{"compound": "decomposition of adsorbed NH₂NH to adsorbed NH₂ and adsorbed NH on the Ru(0001) surface", "method": "r²SCAN+rVV10//rev-vdW-DF2", "remark": "the same calculation in rev-vdW-DF2 missed its lab check", "forward activation barrier from the adsorbed reactant [eV]": 0.68}
{"compound": "CH₂CC* dissociation to CHCC* + H* at the (111) surface of molybdenum", "method": "RPBE//rev-vdW-DF2", "forward activation barrier from the adsorbed reactant [eV]": 0.79}
{"compound": "the reaction Mo(Cp)* → Mo(cyclo[CCHCHCHCH])* + H* on Si-terminated hexagonal MoSi2(10-11)", "method": "optB88-vdW//rev-vdW-DF2", "remark": "the same calculation in rev-vdW-DF2 missed its lab check", "forward activation barrier from the adsorbed reactant [eV]": 1.81}
{"compound": "the reaction Mo(NH3)Cl2* → Mo(NH2)Cl2* + H* on Mo/N-terminated β-Mo2N(001)", "method": "RPBE//rev-vdW-DF2", "remark": "a much lower path may exist", "forward activation barrier from the adsorbed reactant [eV]": 1.54}
{"compound": "CNH₂* → NH₂* + C* on the Si-terminated C49-TiSi₂(021) surface (a < c < b)", "method": "optB88-vdW//rev-vdW-DF2", "remark": "the same calculation in rev-vdW-DF2 missed its lab check", "forward activation barrier from the adsorbed reactant [eV]": 0.42}
{"compound": "reaction Rh(acac)* → Rh(CH3C(O)CHC(CH2)O)* + H* on Si-terminated MnP-type RhSi(011) (axes b < a < c)", "system": "acac: acetylacetonate", "method": "RPBE//rev-vdW-DF2", "remark": "the barrier may be too low, as DFT didn't follow the whole path", "forward activation barrier from the adsorbed reactant [eV]": 0.54}
{"compound": "the reaction SiHI2* → SiI2* + H* on Si-terminated PtSi(011) (axes b < a < c)", "method": "RPBE//rev-vdW-DF2", "forward activation barrier from the adsorbed reactant [eV]": 0.81}
{"compound": "dissociation of adsorbed CCCC into 2 adsorbed C2 on the Al/Rh-terminated RhAl(110) surface", "method": "RPBE//rev-vdW-DF2", "forward activation barrier from the adsorbed reactant [eV]": 1.33}
{"compound": "surface reaction H₂O₂(ads) → 2 OH(ads) on Rh(111) with CH₃C preadsorbed at a coverage of 6.0 nm⁻²", "system": "1.01 nm² cell", "method": "rev-vdW-DF2", "remark": "this method missed its lab check on clean surfaces' barriers", "forward activation barrier from the adsorbed reactant [eV]": 0.12, "reverse reaction barrier with respect to separately adsorbed products [eV]": 2.53}
{"compound": "the reaction HCHO* → CH2* + O* on Si-terminated TaSi2(10-12)", "method": "rev-vdW-DF2", "remark": "this method missed its lab check; the surface itself rearranges", "forward activation barrier from the adsorbed reactant [eV]": 0.78, "E_TS − E(gas-phase reactant) [eV]": -1.19}
{"compound": "the reaction RuO(OH)* → RuO* + OH* on Ru/Si-terminated CsCl-type RuSi(110)", "method": "optB88-vdW//rev-vdW-DF2", "remark": "the same calculation in rev-vdW-DF2 missed its lab check", "forward activation barrier from the adsorbed reactant [eV]": 0.66}
{"compound": "reaction Ir(MeCp)(chd)* → Ir(cyclo[CH2CHCHCHCHCH])(MeCp)* + H* on Ir(111) precovered with 3.7 NH per nm²", "system": "1.61 nm² cell, chd: 1,3-cyclohexadiene", "method": "r²SCAN+rVV10//rev-vdW-DF2", "remark": "the same calculation in rev-vdW-DF2 missed its lab check on clean surfaces' barriers; the barrier may be too high, as the path starts above the reactants' lowest state; the layer rearranges into a higher form than its reference, and a lower one may exist; the search may have missed a lower arrangement of the layer", "forward activation barrier from the adsorbed reactant [eV]": 1.33, "E_TS − E(gas-phase reactant) [eV]": 0.16}
{"compound": "NHN(ads) → N₂(ads) + H(ads) on TiN(100) with mixed N/Ti termination", "method": "optB88-vdW//rev-vdW-DF2", "remark": "the same calculation in rev-vdW-DF2 missed its lab check; the saddle is mainly another motion than the bond's breaking", "forward activation barrier from the adsorbed reactant [eV]": 0.61}
{"compound": "reaction cyclo[CH₂CH₂CH₂CH₂CH₂CH]* → cyclo[CH₂CH₂CH₂CH₂CHCH]* + H* on Si-terminated Mo₃Si(110)", "method": "r²SCAN+rVV10//rev-vdW-DF2", "remark": "the same calculation in rev-vdW-DF2 missed its lab check", "forward activation barrier from the adsorbed reactant [eV]": 1.27}
{"compound": "fragmentation CH₂C(C)CH(a) → CH₂CC(a) + CH(a) on (10-11)-oriented ε-TaN with nitrogen termination", "method": "RPBE//rev-vdW-DF2", "forward activation barrier from the adsorbed reactant [eV]": 1.44}